Calculated properties

| Compound | Theory | Remark | Result |
|---|---|---|---|
| NO on S's site in free-standing monolayer 1T-HfS2 | r2SCAN+rVV10 | not checked against measurements | formation energy when neutral (from N2 gas, O2 gas and α-S) -0.87 eV |
| zirconium atom replacing platinum in a free-standing 1T-PtSe₂ monolayer | HSE | a hybrid suits the metal reservoir poorly; a lower bound, as the guest's own compounds aren't counted; not checked against measurements | E_f(q = 0), Pt-rich, μ_Zr = μ(hcp Zr) -2.56 eV; E_f(q = 0), Se-rich, μ_Zr = μ(hcp Zr) -4.11 eV |
| adjacent Nb-on-Mo and C-on-S substitution pair in suspended monolayer 2H-MoS₂ | r2SCAN+rVV10 | not checked against measurements | formation energy when neutral (from bcc Nb, graphite, bcc Mo and α-S) 3.49 eV |
| pair of substitutional N atoms on adjacent top and bottom Se sites in freestanding monolayer 2H-MoSe₂ | rev-vdW-DF2 | a lower bound, as the guest's own compounds aren't counted; not checked against measurements | E_f (q = 0, Mo-rich, μ_N from N₂ gas) 0.69 eV; E_f (q = 0, Se-rich, μ_N from N₂ gas) 2.54 eV |